Simulation summary

## low-density amorphous structure of InGaZnO4 at 5.24 grams per cubic centimetre, Ga atom (bonded to 4 O; 3.08 Å from the defect) at an O vacancy holding one H (charge +1; as H on metal; the missing O was bonded to 2 Ga and 1 Zn; nearest metals Ga at 1.9 Å, Zn at 2.7 Å, Ga at 3.1 Å, Zn at 3.2 Å and Ga at 3.3 Å)
HSE06 on r²SCAN geometries results
remark: such values missed their lab check; a learned potential made the glass
C_Q(⁷¹Ga): -21.7 MHz